Calculated properties

amorphous InGaZnO4, O atom (of a hydroxyl; neighbours Ga at 1.84 Å (which has 5 O), Zn at 2.00 Å (5 O); H at 0.995 Å; 1.0 Å from the defect) at interstitial H (charge -1; as a hydroxyl; nearest metals Zn at 2.3 Å, Ga at 2.5 Å, Zn at 2.8 Å, Ga at 2.9 Å and Ga at 3.2 Å) by r2SCAN (remark: not checked against measurements; a learned potential made the glass; it may ionize in a larger cell; metals trap two of the electrons, and in HSE06 such forms are almost never as stable as charge +1; includes a lasting rearrangement of the glass; without the cell's charged background, about 0.2 eV higher per unit of positive charge; with the core hole its sign may differ) -> O 1s binding energy shift in the initial-state approximation, relative to the O mean in the pristine film 0.49 eV, O 1s BE shift (initial state only, same atom, defective minus pristine) -0.26 eV